Calculated properties

V-Al compound V2Al5 [P4/mbm, No. 127], +1% [100] uniaxial strain, lateral dimensions fixed | DFT-LDA | density of states within about 0.4 eV of the Fermi level 0.615 states/eV per atom